- Mn2Fe3 (Fmmm, No. 69), at 12 GPa: HSE06 (remark: doubtful: the cell isn't fully relaxed) total magnetic moment per atom 3.09 Bohr magnetons per atom